Compound	Space group	Case	Theory	Result
Lu2NbO8V	C2, no. 5	-	DFT (r2SCAN)	optical transition energy (median) 7.674 eV
CSe	Pnma, no. 62	pressure: 0.5 GPa	mBJ	optical transition energy (median) 5.457 eV
ScAl3N4	Amm2	C2 order	hybrid DFT (HSE06)	optical transition energy (median) 9.062 eV; total energy with respect to the Amm2-ordered phase 0.000 meV atom⁻¹
ordered Sn0.75Ge0.25O2	Immm, no. 71	biaxially strained by -2.4% in the (001) plane	DFT-PBEsol	optical transition energy (median) 9.152 eV; avg. in-plane stress (+ = tension) -15.18 GPa
CuNOTh	P4/nmm, no. 129	-	DFT-PBEsol	optical transition energy (median) 4.162 eV
BaGeO5Zr	C2/c, no. 15	-	DFT-PBEsol	optical transition energy (median) 8.811 eV
GeO3Si	Pm-3m, no. 221	-	DFT (r2SCAN)	optical transition energy (median) 6.413 eV
Ba2F6Zn	I4/mmm, no. 139	-	DFT (r2SCAN)	optical transition energy (median) 13.98 eV
S3Sb2	P21/m, no. 11	-	r²SCAN+D3(BJ)	optical transition energy (median) 3.106 eV
BS	P-3m1, no. 164	-	r²SCAN+D3(BJ)	optical transition energy (median) 7.458 eV
MgTe	F-43m	-3% uniaxial strain along [111]	HSE06+BSE	optical transition energy (median) 4.454 eV
Mg2LuSbO6	C2/m	-	DFT-PBEsol	optical transition energy (median) 8.848 eV
CdCu2SiTe4	Fmm2, no. 42	-	mBJ	optical transition energy (median) 3.979 eV
Bi2GeO5	Cmc21, no. 36	-	DFT-PBEsol	optical transition energy (median) 6.505 eV
Cu2O3S	P21/c, no. 14	biaxially strained by -1.6% in the (010) plane	DFT (r2SCAN)	optical transition energy (median) 6.160 eV; strain energy per atom 2.720 meV atom⁻¹; avg. in-plane stress (+ = tension) -2.053 GPa
HfZrGe2O8	P-42m	-	mBJ	optical transition energy (median) 9.953 eV